Simulation summary

We ran LAK on r²SCAN geometries on an In atom (bonded to 5 O; 2.26 Å from the defect) at interstitial H (charge +1; as a hydroxyl; nearest metals In at 2.3 Å, In at 2.6 Å, Zn at 2.6 Å, In at 2.6 Å and In at 2.8 Å) in amorphous In-Ga-Zn-O (In:Ga:Zn = 4:1:1) (remark: such values missed their lab check, which had only other elements; a learned potential made the glass; the sign means little, as η is near 1) and found that its quadrupole coupling C_Q of ¹¹⁵In is -188 MHz.
We ran HSE06-D3(BJ)//r²SCAN+rVV10 on the reaction ZnCl* + F* + HCl(g) → ZnCl2* + HF(g) at a top Zn atom (originally bonded to 5 F) on (110) facet of ZnF2 (1.65 nm² cell) (remark: not checked against measurements; a state may be metastable) and found that its reaction energy of the ligand's uptake is -0.38 eV.